Simulation summary

At the HSE06+D3 level, AsS2 [C2/m] (+1% uniaxial strain along [010]) shows a longest center-to-vertex distance in the S coordination polyhedron of 2.216 Å and an average lateral strain of -0.246 %.
According to hybrid DFT (HSE06), ordered Mg$_{0.8}$Zn$_{0.2}$S$_{0.2}$Se$_{0.8}$ [P1] (-3% uniaxial strain along [001]) has a longest center-to-vertex distance in the S coordination polyhedron of 2.461 Å and an average lateral strain of 1.009 %.
At the r2SCAN+D3(BJ) level, C12H4N4S3 [Pna21] (at 4.5 GPa) shows a longest center-to-vertex distance in the S coordination polyhedron of 1.719 Å and a relative volume change of -16.36 %.
At the DFT (r2SCAN) level, SrSbS$_{4}$ [P$\bar{1}$] (+3% biaxial strain in the (001) plane) shows a longest center-to-vertex distance in the S coordination polyhedron of 2.974 Å and an ε$_{zz}$ (z normal to the (001) plane) of -1.988 %.
At the DFT (PBEsol) level, FeRh$_{2}$S$_{4}$ [P$\bar{1}$] (+1% uniaxial strain along [001]) shows a longest center-to-vertex distance in the S coordination polyhedron of 2.483 Å and an average lateral strain of -0.236 %.
At the r2SCAN+rVV10 level, PbS$_{3}$ [P2$_{1}$/m] (at 3 GPa) shows a longest center-to-vertex distance in the S coordination polyhedron of 2.899 Å and a relative volume change of -10.53 %.
According to r2SCAN+rVV10, PdS$_{6}$Br$_{2}$ [P$\bar{1}$] (-0.5% uniaxial strain along [001]) has a longest center-to-vertex distance in the S coordination polyhedron of 2.296 Å and an average lateral strain of 0.211 %.
At the DFT (r2SCAN) level, VFe$_{5}$S$_{8}$ [Pm] (-2.4% biaxial strain in the (001) plane) shows a longest center-to-vertex distance in the S coordination polyhedron of 2.408 Å and an ε$_{zz}$ (z normal to the (001) plane) of 2.270 %.
According to r2SCAN+D3(BJ), HfZr2S3Te3 [Cm] (+1.2% biaxial strain in the (001) plane) has a longest center-to-vertex distance in the S coordination polyhedron of 2.618 Å and an ε$_{zz}$ (z normal to the (001) plane) of -0.672 %.
According to r2SCAN+D3(BJ), C10H4Br2N4S4 [P21/c] (at 1 GPa) has a longest center-to-vertex distance in the S coordination polyhedron of 1.727 Å and a relative volume change of -6.564 %.
According to DFT (r2SCAN), ordered Sn$_{2}$ZnS$_{1.5}$Se$_{1.5}$ [C2/m] (at 1.5 GPa) has a longest center-to-vertex distance in the S coordination polyhedron of 2.969 Å and a relative volume change of -2.992 %.
According to hybrid DFT (HSE06), Al$_{8}$C$_{2}$S$_{7}$O [Cm] (+0.75% biaxial strain in the (010) plane) has a longest center-to-vertex distance in the S coordination polyhedron of 2.402 Å and an ε$_{zz}$ (z normal to the (010) plane) of -0.378 %.
At the DFT (r2SCAN) level, Pb5SnS6 [P2/m] (at 3 GPa) shows a longest center-to-vertex distance in the S coordination polyhedron of 2.960 Å and a relative volume change of -4.604 %.
According to r2SCAN+D3(BJ), VSCl [C2/m] (-2.4% uniaxial strain along [010]) has a longest center-to-vertex distance in the S coordination polyhedron of 2.273 Å and an average lateral strain of 0.502 %.
At the HSE06+D3 level, orthorhombic SiS$_{2}$ (+2% uniaxial strain along [001]) shows a longest center-to-vertex distance in the S coordination polyhedron of 2.134 Å and an average lateral strain of -0.177 %.
According to DFT (r2SCAN), Mg$_{4}$NiPtS$_{8}$ [C2/m] (+1.6% uniaxial strain along [100]) has a longest center-to-vertex distance in the S coordination polyhedron of 2.612 Å and an average lateral strain of -0.534 %.
According to r2SCAN+rVV10, SnMoS2Se2 [Pm] (at 2 GPa) has a longest center-to-vertex distance in the S coordination polyhedron of 2.398 Å and a relative volume change of -5.332 %.